Simulation summary

LAK on r²SCAN geometries gives an O atom (bonded to 3 In; 3.56 Å from the defect) at interstitial H (charge -1; as a hydroxyl; nearest metals In at 2.3 Å, Ga at 2.5 Å, In at 2.5 Å, Ga at 2.8 Å and Zn at 3.0 Å) in amorphous InGaZnO4 (cooled at 3 K/ps) (remark: such values missed their lab check; a learned potential made the glass; metals trap two of the electrons, and in HSE06 such forms are almost never as stable as charge +1) a C_Q (e²qQ/h) of ¹⁷O of 4.09 MHz.